Crystal & Space group & System & Functional & IP [eV] & experiment \\
\hline
PdPtF$_{6}$ (palladium platinum fluoride) & R$\bar{3}$ & (11$\bar{2}$0) face, 10.5 Å slab & r2SCAN meta-GGA & 8.27 & - \\
rock-salt AgCl & Fm$\bar{3}$m & (001) face, 11.2 Å slab & r2SCAN meta-GGA & 5.83 & AgCl (Fm-3m): ionisation energy = 6 eV (photoemission threshold) \\